Calculated properties

Compound	Space group	Functional	Plasmonic quality −ε1/ε2 at 1550 nm	Reflectance at 1550 nm [%]	Contrast of the reflectance between polarisations at 1550 nm [points]	Ratio of the second-greatest to the greatest of the three principal plasma energies
ordered Ta₀.₅Nb₀.₅S₂	P2/m, No. 10	r²SCAN	1.12	56	65	0.98